DFT results

Task: estimate the MACE-MPA-0 (machine-learned potential) result for AuCuSnBi in P2/m (+1.6% uniaxial strain parallel to [010]).
Answer: energy relative to the unstrained cell 0.776 meV/atom and uniaxial stress, positive in tension 0.685 GPa